Formula, Symmetry, Case, observed, Method, Remark, Result
AlBN2, P-4m2, -1% biaxial strain in the (001) plane, -, PET-OMAD-S (machine-learned potential), -, "average lattice thermal conductivity at 300 K 127.3 W/(m·K); phonon thermal conductivity perpendicular to the c-axis at 300 K 148.6 W/(m·K); lattice thermal conductivity in the c direction at 300 K 84.71 W/(m·K); isotopically pure lattice thermal conductivity κ_pure at 300 K, averaged over x, y and z 130.6 W/(m·K)"
Cd2Be2SeTe3, P3m1, -, -, r²SCAN, -, lowest optical phonon frequency at Γ (imaginary shown as negative) 29.15 cm-1
α-calcium fluoride, -, started as fluorite, "formation enthalpy -1219.6 kJ/mol (fluorite, 298.15 K)", r2SCAN+D3(BJ), doubtful: it includes the strain energy of another functional's geometry, formation energy per atom -4.30 eV per atom
indium oxyfluoride, P21/c, -, -, LDA, doubtful: it includes the strain energy of another functional's geometry, formation energy per atom -2.28 eV per atom
B3N2P, I-4m2, at 12 GPa, -, r²SCAN, -, lattice parameter a 2.746 angstrom; c-axis lattice parameter 11.72 angstrom; ρ 3.435 g/cm³; average nearest-neighbor distance 1.653 angstrom; shortest P–neighbor distance in the first coordination shell 1.842 angstrom; maximum first-shell P–neighbour separation r_max 1.842 angstrom
CdZn4S3Te2, R3m, at 1 GPa, -, HSE12s, -, computed VBM–CBM gap 1.36 eV
TiPt5P, P4/mmm, -, -, OFR2, -, formation energy per atom -0.69 eV per atom
MgIn2SnAs4, I-42m, +1.5% biaxial strain in the (001) plane, -, GGA-PBEsol, -, lowest optical phonon frequency at Γ (imaginary shown as negative) 54.74 cm-1
Sr2RuGa, R3m, -1.5% biaxial strain in the (0001) plane, -, M06-SX, -, computed VBM–CBM gap 0.00 eV
MgCd3S4, I-42m, -, -, GGA-PBEsol, -, formation energy per atom -0.84 eV per atom
NiPt3Al, Cm, -, -, r²SCAN, -, ρ 15.87 g/cm³; average nearest-neighbor distance 2.594 angstrom; average nearest-neighbor distance around Ni (CN = 12) 2.700 angstrom; average nearest-neighbor distance around Pt (CN = 12) 2.719 angstrom
rhombohedral tricalcium silicate, R3m, +1% uniaxial strain along [0001], -, r²SCAN, -, static εr 9.7